Computed values

## SnO2 (Pnma, #62), neutral V_Sn defect (site 2 of 2), 48-site supercell
r2SCAN results
mean outward displacement of first-shell atoms from the defect site: 0.262 Å
displacement d_max of the most displaced host atom: 0.376 Å

## In2CuMnS4 (I-42m, #121), neutral V_In defect, 32-site supercell
r2SCAN results
mean outward displacement of first-shell atoms from the defect site: -0.093 Å
displacement d_max of the most displaced host atom: 0.203 Å

## W2MoVTe8 (Imm2, #44), neutral Vac_W defect, 24-site supercell
rVV10 results
mean outward displacement of first-shell atoms from the defect site: -0.066 Å
displacement d_max of the most displaced host atom: 0.164 Å

## Rh4PdAl5 (P4/mmm, #123), neutral Pd_Rh defect (site 2 of 2), 40-site supercell
r2SCAN results
mean outward displacement of first-shell atoms from the defect site: 0.030 Å
displacement d_max of the most displaced host atom: 0.033 Å

## Ta2Nb5 (C2/m, #12), neutral Nb_Ta defect, 28-site supercell
r2SCAN results
remark: doubtful: the result may have an error that comes from the set-up or the analysis
mean outward displacement of first-shell atoms from the defect site: 0.004 Å

## Y8ZnP3Te4 (R-3m, #166), neutral V_Y defect (next to 3 P and 3 Te), 32-site supercell
r2SCAN results
mean outward displacement of first-shell atoms from the defect site: 0.034 Å
displacement d_max of the most displaced host atom: 0.123 Å

## Y3VO7 (C2221, #20), neutral Vac_Y defect (6-fold site), 44-site supercell
HSE06 results
mean outward displacement of first-shell atoms from the defect site: 0.292 Å
displacement d_max of the most displaced host atom: 0.567 Å

## CsCd4P3 (P4/mmm), neutral P vacancy (4-fold site), 32-atom cell
r2SCAN results
mean outward displacement of first-shell atoms from the defect site: -0.152 Å
displacement d_max of the most displaced host atom: 0.152 Å

## Sc3HfCu2 (P4/mmm), neutral Cu vacancy, 24-atom cell
r2SCAN results
mean outward displacement of first-shell atoms from the defect site: -0.029 Å
displacement d_max of the most displaced host atom: 0.064 Å

## MnPdO4 (P21/c, #14), neutral V_Pd defect, 36-site supercell
r2SCAN results
mean outward displacement of first-shell atoms from the defect site: 0.105 Å
displacement d_max of the most displaced host atom: 0.203 Å

## BaCa2Au2 (Cmc21, #36), neutral V_Au defect (7-fold site), 30-site supercell
r2SCAN results
mean outward displacement of first-shell atoms from the defect site: 0.017 Å
displacement d_max of the most displaced host atom: 0.166 Å

## Ti5Sn2 (C2/m, #12), neutral V_Ti defect (site 3 of 3), 28-site supercell
r2SCAN results
mean outward displacement of first-shell atoms from the defect site: -0.028 Å
displacement d_max of the most displaced host atom: 0.115 Å

## TiPdGe (P-6m2, #187), neutral Ti_Pd defect, 36-site supercell
r2SCAN results
mean outward displacement of first-shell atoms from the defect site: 0.029 Å
displacement d_max of the most displaced host atom: 0.053 Å

## Ir3Co5 (I4/mmm, #139), neutral Co_Ir defect (next to 8 Co and 4 Ir), 32-site supercell
r2SCAN results
mean outward displacement of first-shell atoms from the defect site: -0.033 Å
displacement d_max of the most displaced host atom: 0.044 Å

## C6NH6Br3 (P21/m, #11), neutral V_C defect (site 6 of 6), 32-site supercell
r2SCAN+D3(BJ) results
mean outward displacement of first-shell atoms from the defect site: -0.712 Å
displacement d_max of the most displaced host atom: 0.929 Å

## V3Cu (Pm-3n, #223), neutral Vac_V defect, 32-site supercell
PBEsol results
mean outward displacement of first-shell atoms from the defect site: -0.013 Å
displacement d_max of the most displaced host atom: 0.131 Å

## Ga4NAs3 (Amm2, #38), neutral V_N defect, 32-site supercell
r2SCAN results
mean outward displacement of first-shell atoms from the defect site: 0.260 Å
displacement d_max of the most displaced host atom: 0.655 Å

## Cu4TlS3 (P4/mmm), neutral S vacancy (8-fold site), 32-atom cell
r2SCAN results
mean outward displacement of first-shell atoms from the defect site: -0.208 Å
displacement d_max of the most displaced host atom: 0.219 Å

## C15 YbNi2, neutral Yb_Ni defect, 24-site supercell
PBEsol results
mean outward displacement of first-shell atoms from the defect site: 0.088 Å
displacement d_max of the most displaced host atom: 0.114 Å

## LaHf2Pd9 (P4/mmm, #123), neutral Hf_Pd defect (site 3 of 4), 24-site supercell
r2SCAN results
mean outward displacement of first-shell atoms from the defect site: 0.022 Å
displacement d_max of the most displaced host atom: 0.054 Å

## TaTi3C4 (Pm-3m, #221), neutral V_C defect (next to 6 Ti), 32-site supercell
r2SCAN results
mean outward displacement of first-shell atoms from the defect site: 0.112 Å
displacement d_max of the most displaced host atom: 0.112 Å

## Y5ScAl4 (P4/mmm), neutral Y-on-Al antisite (site 2 of 2), 40-atom cell
r2SCAN results
mean outward displacement of first-shell atoms from the defect site: 0.117 Å
displacement d_max of the most displaced host atom: 0.182 Å

## Ga3AlP3As (Pmm2, #25), neutral Ga_As defect (next to 4 Al), 32-site supercell
r2SCAN results
mean outward displacement of first-shell atoms from the defect site: 0.062 Å
displacement d_max of the most displaced host atom: 0.125 Å

## Lu4Ru7Ge6 (Im-3m), neutral Ru-on-Lu antisite, 34-atom cell
r2SCAN results
mean outward displacement of first-shell atoms from the defect site: -0.095 Å
displacement d_max of the most displaced host atom: 0.166 Å

## MgCd3SeTe3 (Amm2, #38), neutral V_Se defect, 32-site supercell
HSE06 results
mean outward displacement of first-shell atoms from the defect site: -0.219 Å
displacement d_max of the most displaced host atom: 0.893 Å

## Y2HfP3 (I4/mmm, #139), neutral V_Hf defect, 30-site supercell
r2SCAN results
mean outward displacement of first-shell atoms from the defect site: 0.134 Å
displacement d_max of the most displaced host atom: 0.143 Å

## Ta3PbS6 (P63/mcm, #193), neutral Pb_S defect, 40-site supercell
r2SCAN results
mean outward displacement of first-shell atoms from the defect site: 0.101 Å
displacement d_max of the most displaced host atom: 0.373 Å

## CsRbMg2Sb2 (P4mm, #99), neutral V_Cs defect, 24-site supercell
r2SCAN results
mean outward displacement of first-shell atoms from the defect site: -0.043 Å
displacement d_max of the most displaced host atom: 0.150 Å

## Ta2Ru3In (P4/mmm, #123), neutral V_Ta defect, 24-site supercell
r2SCAN results
mean outward displacement of first-shell atoms from the defect site: 0.002 Å
displacement d_max of the most displaced host atom: 0.097 Å

## Ta6W5Ru (Immm, #71), neutral Ru_W defect (site 3 of 3), 24-site supercell
r2SCAN results
mean outward displacement of first-shell atoms from the defect site: -0.005 Å
displacement d_max of the most displaced host atom: 0.015 Å

## PdPtSb2 (P-3m1, #164), neutral Pd_Sb defect, 36-site supercell
r2SCAN results
mean outward displacement of first-shell atoms from the defect site: 0.021 Å
displacement d_max of the most displaced host atom: 0.082 Å

## Pb3Zr2TiO9 (P3m1, #156), neutral V_Pb defect (site 1 of 3), 30-site supercell
r2SCAN results
mean outward displacement of first-shell atoms from the defect site: 0.172 Å
displacement d_max of the most displaced host atom: 0.173 Å